DFT results

Q: What does MACE-MPA-0 (machine-learned potential) give for a (110)-oriented LiPS₃ surface (C2/m) (22.5 Å film)?
A: The surface energy is 0.03 J/m².